| crystal | space group | method | remark | result |
|---|---|---|---|---|
| C<sub>3</sub>H<sub>7</sub>N<sub>3</sub>O<sub>4</sub>S | P2<sub>1</sub>/c, no. 14 | r2SCAN+rVV10 | - | distance to the next valence band 0.00 eV |
| Sc<sub>2</sub>HfGaC | P4/mmm, no. 123 | r2SCAN | - | permittivity at 633 nm (ε1) 17; permittivity at 633 nm (ε2) 19 |
| Co<sub>2</sub>Fe<sub>3</sub>Sb(PO<sub>4</sub>)<sub>6</sub> | P1, no. 1 | r2SCAN+U | - | mean Bader charge (Co) 1.52 e; mean Bader charge (Fe) 2.07 e; mean Bader charge (Sb) 3.25 e; mean Bader charge (P) 3.90 e; mean Bader charge (O) -1.50 e |
| C<sub>12</sub>H<sub>12</sub>CdCl<sub>2</sub>N<sub>2</sub> | C2/c, no. 15 | r2SCAN+rVV10 | - | distance to the next valence band 0.06 eV |
| CoBO<sub>3</sub> | R-3c, no. 167 | r2SCAN+U | - | nearest neighbours (B–O) 1.37 Å; nearest neighbours (Co–O) 1.92 Å |
| La<sub>2</sub>AgO<sub>2</sub> | I4/mmm, no. 139 | r2SCAN | - | volume 22.0 Å³ per atom |
| Pd<sub>12</sub>InSn<sub>3</sub> | P4/mmm, no. 123 | r2SCAN | - | resistivity times mean free path along worst axis 23.3 ×10⁻¹⁶ Ω m² |
| LiSrGaP2 | C2/m | r2SCAN | - | electrons per atom (filled shells, Ga 4s) 1.0; band centre from the valence band top (filled shells, Ga 4s) -7.32 eV; electrons per atom (filled shells, Ga 4p) 2.0; electrons per atom (filled shells, P 3p) 4.4; band centre from the valence band top (filled shells, P 3p) -2.16 eV |
| MgIn<sub>2</sub> | C2/m, no. 12 | r2SCAN | - | mean Bader basin volume (Mg) 8.9 Å³; mean Bader basin volume (In) 31.9 Å³ |
| KPd(SO<sub>4</sub>)<sub>2</sub> | C2/m, no. 12 | r2SCAN | - | energy above hull 0.0 meV/atom; cohesive energy 4.17 eV/atom; density 3.30 g/cm³ |
| YSc2ZrO | P4/mmm | r2SCAN | - | reflectance (450 nm) 48 %; reflectance (550 nm) 47 %; reflectance (633 nm) 52 %; reflectance (650 nm) 53 % |
| CsMnBi | P4/nmm, no. 129 | r2SCAN+rVV10 | - | quadrupole coupling size (Mn) 12.2 MHz; highest NQR line (Mn) 3.67 MHz; field gradient Vzz (Bi) -0.50 ×10²¹ V/m²; field gradient's asymmetry (Bi) 0.00; quadrupole coupling size (Bi) 5.15 MHz; highest NQR line (Bi) 0.858 MHz |
| ZnInSbF<sub>6</sub> | P3, no. 143 | HSE06 | - | calculated band gap 3.57 eV |
| SrLa<sub>5</sub>Sb<sub>6</sub> | C2/m, no. 12 | r2SCAN+rVV10 | - | mean Bader charge (Sr) 1.40 e; mean Bader charge (La) 1.60 e; mean Bader charge (Sb) -1.56 e |
| Cu<sub>2</sub>Zn | Cmmm, no. 65 | r2SCAN | metallic, and in good metals electrons carry most of the heat | bulk over shear modulus 2.97; longitudinal sound speed 4.85 km/s; transverse sound speed 2.34 km/s; mean sound speed 2.63 km/s; Debye temperature 341 K; minimum lattice thermal conductivity 1.0 W/(m K) |
| Sr<sub>5</sub>Ti<sub>2</sub>N<sub>6</sub> | C2/c, no. 15 | r2SCAN | - | bulk over shear modulus 2.35; longitudinal sound speed 5.15 km/s; transverse sound speed 2.68 km/s; mean sound speed 3.00 km/s; Debye temperature 338 K; minimum lattice thermal conductivity 0.84 W/(m K) |